Calculated properties

According to DFT-r2SCAN, an In atom (bonded to 6 O; 3.99 Å from the defect) at interstitial H (charge -1; as H on metal; nearest metals Zn at 1.5 Å, Ga at 2.5 Å, Ga at 2.7 Å, In at 2.9 Å and Ga at 3.0 Å) in amorphous InGaZnO4 (cooled at 3 K/ps) (remark: not checked against measurements; a learned potential made the glass; usually not the lowest form at this charge; includes a lasting rearrangement of the glass; without the cell's charged background, about 0.2 eV higher per unit of positive charge; with the core hole its sign may differ) has an initial-state In 1s binding-energy shift (relative to its element's mean in the defect-free film) of 0.27 eV and an initial-state In 1s binding-energy shift (relative to the same atom without the defect) of 0.01 eV.